Simulation summary

Compound	Case	Method	Remark	Result
a free-standing (100) film of 8 cation layers cut from anatase (I41/amd) TiO2	bare	r2SCAN+rVV10	not checked against measurements	spacing between cation layers 1 and 2 (counted from the surface, mean of both faces) 1.613 Å; spacing between cation layers 2 and 3 (counted from the surface, mean of both faces) 2.115 Å; spacing between cation layers 3 and 4 (counted from the surface, mean of both faces) 1.727 Å; spacing between cation layers 4 and 5 (counted from the surface, mean of both faces) 2.038 Å
slab model of the orthorhombic Pbcn HfO₂ (111) surface (free-standing, 2 cation layers)	bare slab, Miller indices for a 4.9 × 5.7 × 5.2 Å cell	r2SCAN+rVV10	not checked against measurements	spacing between cation layers 1 and 2 (counted from the surface, mean of both faces) 3.009 Å
unsupported (210) nanosheet comprising 8 cationic layers of antipolar Pbca-ZrO₂	bare slab, Miller indices for a 10.1 × 5.3 × 5.1 Å cell	r2SCAN+rVV10	not checked against measurements	spacing between cation layers 1 and 2 (counted from the surface, mean of both faces) 1.292 Å; spacing between cation layers 2 and 3 (counted from the surface, mean of both faces) 2.244 Å; spacing between cation layers 3 and 4 (counted from the surface, mean of both faces) 1.484 Å; spacing between cation layers 4 and 5 (counted from the surface, mean of both faces) 2.133 Å
freestanding (100)-oriented film of θ-phase Al₂O₃ (C2/m, 6 cation layers thick)	lattice allowed to relax in the film plane, areas evaluated as cut, nothing adsorbed, axes of the 11.8 × 2.9 × 5.6 Å cell	r2SCAN+rVV10	not checked against measurements	spacing between cation layers 1 and 2 (counted from the surface, mean of both faces) 2.858 Å; spacing between cation layers 2 and 3 (counted from the surface, mean of both faces) 2.879 Å; spacing between cation layers 3 and 4 (counted from the surface, mean of both faces) 2.862 Å
free-standing (100) film of 8 cation layers cut from body-centred tetragonal (P42/mnm) AlN	bare slab, Miller indices for a 5.3 × 5.3 × 3.1 Å cell	r2SCAN+rVV10	not checked against measurements	spacing between cation layers 1 and 2 (counted from the surface, mean of both faces) 2.498 Å; spacing between cation layers 2 and 3 (counted from the surface, mean of both faces) 2.609 Å; spacing between cation layers 3 and 4 (counted from the surface, mean of both faces) 2.630 Å; spacing between cation layers 4 and 5 (counted from the surface, mean of both faces) 2.634 Å
Pca2_1 Hf₀.₅Zr₀.₅O₂ (001) slab in vacuum (6 cation layers)	polar axis c, Hf and Zr in alternate planes, at -3% biaxial strain, with 1 × (OH⁻ added on the positive face and H⁺ added on the negative face) per 25 Å² cell	r2SCAN+rVV10	not checked against measurements	spacing between cation layers 1 and 2 (counted from the polarization's positive face) 2.509 Å; spacing between cation layers 2 and 3 (counted from the polarization's positive face) 2.580 Å; spacing between cation layers 3 and 4 (counted from the polarization's positive face) 2.580 Å; spacing between cation layers 4 and 5 (counted from the polarization's positive face) 2.594 Å; spacing between cation layers 5 and 6 (counted from the polarization's positive face) 2.571 Å
wurtzite GaN (101̄0) slab model (space group P63mc, 6 cation layers, no substrate)	(2×1) surface cell of 33 Å², 2 HF adsorbed per side	r2SCAN+rVV10	not checked against measurements	spacing between cation layers 1 and 2 (counted from the surface, mean of both faces) 2.760 Å; spacing between cation layers 2 and 3 (counted from the surface, mean of both faces) 2.756 Å; spacing between cation layers 3 and 4 (counted from the surface, mean of both faces) 2.755 Å
freestanding (100)-oriented cubic fluorite CeO₂ (Fm-3m) film 6 cation layers thick	H₂O coverage of 2 per 29 Å² on each side	r2SCAN+rVV10	not checked against measurements	spacing between cation layers 1 and 2 (counted from the surface, mean of both faces) 2.712 Å; spacing between cation layers 2 and 3 (counted from the surface, mean of both faces) 2.714 Å; spacing between cation layers 3 and 4 (counted from the surface, mean of both faces) 2.714 Å
freestanding (001)-oriented rutile SnO₂ (P42/mnm) film 5 cation layers thick	without adsorbed species	r2SCAN+rVV10	not checked against measurements	spacing between cation layers 1 and 2 (counted from the surface, mean of both faces) 1.361 Å; spacing between cation layers 2 and 3 (counted from the surface, mean of both faces) 1.691 Å
free-standing rock-salt (Fm-3m) MgO(110) slab with 10 cation layers	2×2 cell, with 1 × (3 O replaced by 2 N) on each face per 50 Å² cell	r2SCAN+rVV10	not checked against measurements	spacing between cation layers 1 and 2 (counted from the surface, mean of both faces) 1.436 Å; spacing between cation layers 2 and 3 (counted from the surface, mean of both faces) 1.444 Å; spacing between cation layers 3 and 4 (counted from the surface, mean of both faces) 1.502 Å; spacing between cation layers 4 and 5 (counted from the surface, mean of both faces) 1.470 Å; spacing between cation layers 5 and 6 (counted from the surface, mean of both faces) 1.489 Å